First-principles data

* Ag₄CdGe₂S₇ in Cc, Br replacing S (site 6 of 7), on 1 of 14 sublattice sites: r2SCAN+rVV10 net spin magnetic moment per cell 1 Bohr magnetons, largest local spin magnetic moment μ_spin 0.207 Bohr magnetons
* YScPd in Pnma, Au replacing Pd, on 1 of 8 sublattice sites: PBEsol D(E) averaged from about 0.4 eV below to about 0.4 eV above EF 1.053 states/eV per atom